DFT results

Task: estimate the r²SCAN+U result for triclinic AgCu2NiCl6 (P-1).
Answer: resistivity times mean free path along worst axis 202 ×10⁻¹⁶ Ω m² and spin polarisation of current 100 %

Q: What does r2SCAN give for hexagonal Sc5Sn3As (P63/mcm)?
A: The resistivity times mean free path along worst axis is 62.6 ×10⁻¹⁶ Ω m².

Task: estimate the r2SCAN result for tetragonal NbCu2Zn (P4/mmm).
Answer: resistivity times mean free path along worst axis 11.4 ×10⁻¹⁶ Ω m²

Q: What does r2SCAN give for tetragonal Co4Pt3 (I4/mmm)?
A: The resistivity times mean free path along worst axis is 13.1 ×10⁻¹⁶ Ω m² and the spin polarisation of current is 36 %.

Task: estimate the r2SCAN result for Mg8RhPd2 (C2/m).
Answer: resistivity times mean free path along worst axis 16.7 ×10⁻¹⁶ Ω m²

Task: estimate the r2SCAN result for tetragonal W4Mo5 (I4/mmm).
Answer: resistivity times mean free path along worst axis 8.15 ×10⁻¹⁶ Ω m²

Task: estimate the r2SCAN result for YMg4Ga2 (P42/mnm).
Answer: resistivity times mean free path along worst axis 18.7 ×10⁻¹⁶ Ω m²

Task: estimate the r2SCAN result for tetragonal Ni4BP (P4/mmm).
Answer: resistivity times mean free path along worst axis 10.9 ×10⁻¹⁶ Ω m²